DFT results

Calculations on the band of the symmetric C-H stretch of CH3 bonded to Si (the lower in wavenumber of 2 such; one mode per cell) at the reacting site after the step O-H* + SiMe2(NMe2)2 → O-SiMe2(NMe2)* + HNMe2 on hydroxylated m-HfO$_{2}$($\bar{1}$11) (2.3 terminal OH and 2.3 μ-OH per nm²) (A$_{cell}$ = 1.3 nm²) with PBEsol (remark: the product may have lower forms) yield a mean length of the stretching bonds of 1.110 Å.